| compound | system | functional | remark | result |
|---|---|---|---|---|
| HfO₂ (polar orthorhombic, No. 29) doped with Ca and Mo on 3.12% and 3.12% of the cation sites respectively | stress-free, one quasi-random Hf30CaMoO64 cell | LDA | not checked against measurements | average high-frequency dielectric constant ε_∞ 5.31 |
| the gas-phase protolysis In(CH3)3 + CH3C(O)OH → In(CH3C(O)O)(CH3)2 + CH4 | - | PW6B95-D3(BJ)//ωB97X-D3(BJ) | the same calculation in ωB97M-V missed its lab check on activation energies | activation enthalpy at 298 K relative to the separated reactants on the singlet surface -24.2 kJ mol⁻¹ |
| clean Cu(110) | ordered monolayer of the carboxylic acid C11H5F17O2 (R-COOH → RCOO* + ½ H2, R = 1H,1H,2H,2H-perfluorodecyl), 3.72 molecules per nm², 2 per cell | r2SCAN+rVV10 on rev-vdW-DF2 geometries | this kind of calculation missed its lab check; such changes were mostly too negative; a thicker slab binds a little more weakly | work function change upon coating 1.41 eV |
| adsorbate-free rutile GeO₂(110) | etch step *GeBr + HBr(g) → *GeBr-Br + H (on 1 O) (HBr splitting its H-Br bond; once the site has reacted with 1 HBr), 1.07 nm² cell | r2SCAN+rVV10 | sensitive to the slab's thickness | E_HOMO − E_vac of the slab before reaction -7.97 eV; LUMO level of the slab before the etch step (E_vac = 0) -5.82 eV |